Task: estimate the DFT (r2SCAN) result for a Ga atom (bonded to 5 O; to 4 O without the defect; 2.50 Å from the defect) at interstitial H (charge -1; as a hydroxyl; nearest metals Ga at 2.5 Å, In at 2.6 Å, Ga at 2.6 Å, In at 2.8 Å and Ga at 2.9 Å) in amorphous In-Ga-O with In:Ga = 1:2 (remark: such values missed their lab check; a learned potential made the glass; metals trap two of the electrons, and in HSE06 such forms are almost never as stable as charge +1; includes a lasting rearrangement of the glass).
Answer: C_Q(⁷¹Ga) -13.6 MHz and quadrupole asymmetry parameter η 0.67

Q: What does HSE06 on r2SCAN geometries give for a Ga atom (bonded to 5 O; 3.93 Å from the defect) at an O vacancy holding two H (charge 0; as two H on metals; the missing O was bonded to 2 In, 1 Ga and 1 Zn; nearest metals In at 1.6 Å, Ga at 1.8 Å, Zn at 2.7 Å, In at 3.3 Å and Ga at 3.8 Å) in amorphous In-Ga-Zn oxide (In:Ga:Zn = 1:3:2) (remark: such values missed their lab check; a learned potential made the glass; the structure isn't a minimum in HSE06; includes a lasting rearrangement of the glass; the sign means little, as η is near 1)?
A: The C_Q(⁷¹Ga) is 21.1 MHz.

Task: estimate the LAK on r2SCAN geometries result for a Ga atom (neighbours O at 1.87, 1.88, 1.91 and 2.08 Å; H at 1.77 Å; nearest metal In at 3.11 Å; 1.77 Å from the defect) at interstitial H (charge -1; as H on metal; nearest metals Ga at 1.8 Å, In at 1.8 Å, Zn at 2.9 Å, In at 3.0 Å and In at 3.3 Å) in non-crystalline In–Ga–Zn oxide with [In]:[Ga]:[Zn] = 3:1:2 (remark: such values missed their lab check; a learned potential made the glass; usually not the lowest form at this charge).
Answer: C_Q(⁷¹Ga) 18.9 MHz and quadrupole asymmetry parameter η 0.28

Task: estimate the DFT (r2SCAN) result for a Ga atom (bonded to 4 O at 1.81 to 1.86 Å) in amorphous In-Ga-Zn oxide (In:Ga:Zn = 3:2:1) (defect-free, quenched sample 1) (remark: such values missed their lab check; a learned potential made the glass).
Answer: C_Q(⁷¹Ga) 11.6 MHz and quadrupole asymmetry parameter η 0.84

Q: What does DFT (r2SCAN) give for a Ga atom (bonded to 4 O; to 5 O without the defect; 3.24 Å from the defect) at an O vacancy (charge 0; the missing O was bonded to 1 In, 1 Ga and 1 Zn; nearest metals Zn at 1.3 Å, Ga at 2.0 Å, In at 2.4 Å, Ga at 3.2 Å and Ga at 3.5 Å) in a-InGaZnO4 model prepared by cooling at 270 K/ps (remark: such values missed their lab check; a learned potential made the glass)?
A: The C_Q(⁷¹Ga) is 16.5 MHz and the quadrupole asymmetry parameter η is 0.50.

Q: What does HSE06 on r2SCAN geometries give for a Ga atom (bonded to 4 O at 1.84 to 1.95 Å) in amorphous In-Ga-O with In:Ga = 2:1 (defect-free, quenched sample 2) (remark: such values missed their lab check; a learned potential made the glass)?
A: The C_Q(⁷¹Ga) is 27.7 MHz.

Q: What does LAK on r2SCAN geometries give for a Ga atom (bonded to 4 O; 2.83 Å from the defect) at an O vacancy (charge +2; the missing O was bonded to 3 Ga; nearest metals Ga at 2.6 Å, Ga at 2.8 Å, Ga at 2.8 Å, Ga at 3.0 Å and Ga at 3.2 Å) in amorphous Ga2O3 (remark: such values missed their lab check; a learned potential made the glass)?
A: The C_Q(⁷¹Ga) is -17.7 MHz.

Task: estimate the LAK on r2SCAN geometries result for a Ga atom (bonded to 4 O at 1.82 to 1.87 Å) (the lower in coupling of 2 such) in amorphous Ga-Zn oxide (Ga:Zn = 2:1) (defect-free, quenched sample 1) (remark: such values missed their lab check; a learned potential made the glass).
Answer: C_Q(⁷¹Ga) 14.3 MHz

Q: What does DFT (r2SCAN) give for a Ga atom (bonded to 5 O at 1.90 to 2.02 Å) in non-crystalline In–Ga–Zn oxide with [In]:[Ga]:[Zn] = 1:2:1 (defect-free, quenched sample 4) (remark: such values missed their lab check; a learned potential made the glass)?
A: The C_Q(⁷¹Ga) is -13.8 MHz and the quadrupole asymmetry parameter η is 0.86.

Q: What does HSE06 on r2SCAN geometries give for a Ga atom (bonded to 5 O at 1.83 to 2.08 Å) in non-crystalline In–Ga–Zn oxide with [In]:[Ga]:[Zn] = 4:1:1 (defect-free, quenched sample 3) (remark: such values missed their lab check; a learned potential made the glass)?
A: The C_Q(⁷¹Ga) is 13.5 MHz.

Q: What does LAK on r2SCAN geometries give for a Ga atom (bonded to 5 O; 3.42 Å from the defect) at an O vacancy (charge +2; the missing O was bonded to 2 In and 1 Ga; nearest metals In at 2.2 Å, In at 2.4 Å, Ga at 2.8 Å, Ga at 3.1 Å and Ga at 3.4 Å) in amorphous In-Ga-O with In:Ga = 1:1 (remark: such values missed their lab check; a learned potential made the glass; includes a lasting rearrangement of the glass)?
A: The C_Q(⁷¹Ga) is -18.5 MHz.

Task: estimate the LAK on r2SCAN geometries result for a Ga atom (bonded to 4 O; 3.52 Å from the defect) at an O vacancy (charge +2; the missing O was bonded to 2 In and 2 Zn; nearest metals Zn at 2.2 Å, Zn at 2.4 Å, In at 2.5 Å, In at 2.7 Å and Ga at 2.9 Å) in non-crystalline In–Ga–Zn oxide with [In]:[Ga]:[Zn] = 2:1:1 (remark: such values missed their lab check; a learned potential made the glass; includes a lasting rearrangement of the glass).
Answer: C_Q(⁷¹Ga) 22.0 MHz

Task: estimate the HSE06 on r2SCAN geometries result for a Ga atom (bonded to 4 O; 2.55 Å from the defect) at interstitial H (charge +1; as a hydroxyl; nearest metals Ga at 2.6 Å, In at 2.6 Å, Ga at 2.7 Å, In at 2.8 Å and In at 3.0 Å) in non-crystalline In–Ga–Zn oxide with [In]:[Ga]:[Zn] = 2:3:1 (remark: such values missed their lab check; a learned potential made the glass).
Answer: C_Q(⁷¹Ga) -25.6 MHz

Q: What does DFT (r2SCAN) give for a Ga atom (bonded to 5 O; to 6 O without the defect; 2.17 Å from the defect) at an O vacancy holding one H (charge +1; as H on metal; the missing O was bonded to 3 Ga; nearest metals Ga at 1.8 Å, Ga at 2.0 Å, Ga at 2.2 Å, Ga at 3.1 Å and Zn at 3.1 Å) in non-crystalline In–Ga–Zn oxide with [In]:[Ga]:[Zn] = 1:4:1 (remark: such values missed their lab check; a learned potential made the glass)?
A: The C_Q(⁷¹Ga) is -21.1 MHz and the quadrupole asymmetry parameter η is 0.41.

Q: What does HSE06 on r2SCAN geometries give for a Ga atom (bonded to 4 O at 1.81 to 1.91 Å) in non-crystalline In–Ga–Zn oxide with [In]:[Ga]:[Zn] = 3:1:1 (defect-free, quenched sample 2) (remark: such values missed their lab check; a learned potential made the glass)?
A: The C_Q(⁷¹Ga) is -15.0 MHz.

Task: estimate the LAK on r2SCAN geometries result for a Ga atom (bonded to 4 O; 3.21 Å from the defect) at interstitial H (charge +1; as a hydroxyl; nearest metals Ga at 2.4 Å, Zn at 2.6 Å, Zn at 2.7 Å, Zn at 2.8 Å and Ga at 3.2 Å) in non-crystalline In–Ga–Zn oxide with [In]:[Ga]:[Zn] = 1:3:6 (remark: such values missed their lab check; a learned potential made the glass).
Answer: C_Q(⁷¹Ga) 10.0 MHz